Q: What does PBEsol give for BaCuZnIn in R3m?
A: The elastic constant C13 is 21.02 GPa, the elastic constant C33 is 58.15 GPa, the elastic constant C44 is 12.41 GPa, the Poisson's ratio (Hill average) is 0.320, the longitudinal speed of sound in a polycrystal is 3.329 km/s and the transverse speed of sound in a polycrystal is 1.712 km/s.

Q: What does LDA give for Ba3Ga2O6 in I4/mmm?
A: The elastic constant C13 is 68.25 GPa, the elastic constant C33 is 202.7 GPa, the elastic constant C44 is 47.12 GPa, the Poisson's ratio (Hill average) is 0.309, the longitudinal speed of sound in a polycrystal is 5.330 km/s and the transverse speed of sound in a polycrystal is 2.800 km/s.

Task: estimate the PBEsol result for Li4AgCl5 in R-3m.
Answer: elastic constant C13 25.90 GPa, elastic constant C33 68.60 GPa, elastic constant C44 13.91 GPa, Poisson's ratio (Hill average) 0.308, longitudinal speed of sound in a polycrystal 4.405 km/s and transverse speed of sound in a polycrystal 2.322 km/s

Q: What does PBEsol give for Al2CO in I-42d?
A: The elastic constant C13 is 120.9 GPa, the elastic constant C33 is 264.1 GPa, the elastic constant C44 is 121.4 GPa and the Poisson's ratio (Hill average) is 0.290.

Q: What does rVV10 give for Cd$_{3}$Ga$_{3}$Te$_{2}$SeI$_{3}$ in P31m, #157?
A: The elastic constant C13 is 12.78 GPa, the elastic constant C33 is 31.44 GPa, the elastic constant C44 is 8.25 GPa and the Poisson's ratio (Hill average) is 0.287.

Task: estimate the PBEsol result for ordered Ga$_{0.8}$Al$_{0.2}$N in I$\bar{4}$, #82.
Answer: elastic constant C13 149.4 GPa, elastic constant C33 273.9 GPa, elastic constant C44 156.0 GPa, Poisson's ratio (Hill average) 0.262, Vickers hardness (empirical estimate) 16.29 GPa and longitudinal speed of sound in a polycrystal 7.747 km/s

Q: What does PBEsol give for Cs2Mg2PBi in P4mm?
A: The elastic constant C13 is 10.84 GPa, the elastic constant C33 is 24.03 GPa, the elastic constant C44 is 10.20 GPa, the Poisson's ratio (Hill average) is 0.203, the longitudinal speed of sound in a polycrystal is 2.850 km/s and the transverse speed of sound in a polycrystal is 1.740 km/s.

Task: estimate the PBEsol result for Al$_{7}$As$_{4}$Sb$_{3}$ in R3m, #160.
Answer: elastic constant C13 33.59 GPa, elastic constant C33 123.4 GPa, elastic constant C44 29.57 GPa, Poisson's ratio (Hill average) 0.270, Vickers hardness (empirical estimate) 5.108 GPa and longitudinal speed of sound in a polycrystal 5.196 km/s

Task: estimate the PBEsol result for KMg4As3 in R-3m.
Answer: elastic constant C13 15.01 GPa, elastic constant C33 54.47 GPa, elastic constant C44 23.90 GPa, Poisson's ratio (Hill average) 0.222, longitudinal speed of sound in a polycrystal 4.846 km/s and transverse speed of sound in a polycrystal 2.898 km/s

Task: estimate the PBEsol result for Be$_{3}$Hg$_{2}$ZnS$_{6}$ in P3m1, #156.
Answer: elastic constant C13 48.97 GPa, elastic constant C33 188.8 GPa, elastic constant C44 21.86 GPa, Poisson's ratio (Hill average) 0.324, longitudinal speed of sound in a polycrystal 4.702 km/s and transverse speed of sound in a polycrystal 2.399 km/s

Q: What does PBEsol give for NaLiGa$_{2}$Te$_{4}$ in I$\bar{4}$, #82?
A: The elastic constant C13 is 23.56 GPa, the elastic constant C33 is 26.08 GPa, the elastic constant C44 is 12.82 GPa, the Poisson's ratio (Hill average) is 0.364, the longitudinal speed of sound in a polycrystal is 2.872 km/s and the transverse speed of sound in a polycrystal is 1.328 km/s.

Q: What does PBEsol give for BeHgZn2Te4 in I-4?
A: The elastic constant C13 is 39.98 GPa, the elastic constant C33 is 70.78 GPa, the elastic constant C44 is 31.44 GPa, the Poisson's ratio (Hill average) is 0.296, the longitudinal speed of sound in a polycrystal is 3.587 km/s and the transverse speed of sound in a polycrystal is 1.930 km/s.

Q: What does r²SCAN give for ZnAl$_{3}$ in I4/mmm, #139?
A: The elastic constant C13 is 65.91 GPa, the elastic constant C33 is 132.6 GPa, the elastic constant C44 is 34.67 GPa, the Drude plasma energy (mean over directions) is 11.93 eV, the Drude plasma energy (in the basal plane) is 11.99 eV and the Drude plasma energy (along c) is 11.78 eV.

Q: What does PBEsol give for KCsMg$_{2}$As$_{2}$ in P4mm, #99?
A: The elastic constant C13 is 12.43 GPa, the elastic constant C33 is 23.69 GPa, the elastic constant C44 is 9.57 GPa, the Poisson's ratio (Hill average) is 0.220, the longitudinal speed of sound in a polycrystal is 3.425 km/s and the transverse speed of sound in a polycrystal is 2.051 km/s.

Task: estimate the PBEsol result for Cd$_{2}$Be$_{4}$S$_{3}$Se$_{3}$ in P3m1, #156.
Answer: elastic constant C13 43.07 GPa, elastic constant C33 166.7 GPa, elastic constant C44 29.18 GPa, Poisson's ratio (Hill average) 0.291, longitudinal speed of sound in a polycrystal 5.190 km/s and transverse speed of sound in a polycrystal 2.816 km/s

Q: What does PBEsol give for Ti$_{2}$GaN in R3m, #160?
A: The elastic constant C13 is 99.73 GPa, the elastic constant C33 is 310.7 GPa, the elastic constant C44 is 119.9 GPa, the Drude plasma energy (mean over directions) is 3.612 eV, the Drude plasma energy (in the basal plane) is 3.988 eV and the Drude plasma energy (along c) is 2.710 eV.